LaIrSi3 (I4mm): theory against experiment

### Band gap
| source | value | notes |
|---|---|---|
| PBE | 0.00 eV | calculated |
| optB88-vdW | 0.00 eV | calculated |
| LDA (VWN) | 0.00 eV | calculated |
| r2SCAN+rVV10 | 0.00 eV | calculated |
| vdW-DF2 | 0.00 eV | calculated |
| r2SCAN | 0.00 eV | calculated |
| HSE06 | 0.00 eV | calculated |
| optB86b-vdW+U | 0.00 eV | calculated |
| LAK | 0.00 eV | calculated |
| revPBE | 0.00 eV | calculated |
| AM05 | 0.00 eV | calculated |
| PW91 | 0.00 eV | calculated |
| PBEsol | 0.00 eV | calculated |
| LDA | 0.00 eV | calculated |
| expt. | 0 eV | a metal, no gap |

### Electron-phonon coupling
| source | value | notes |
|---|---|---|
| linear response in r2SCAN | 0.43 | calculated |
| expt. | 0.41 | by McMillan's formula |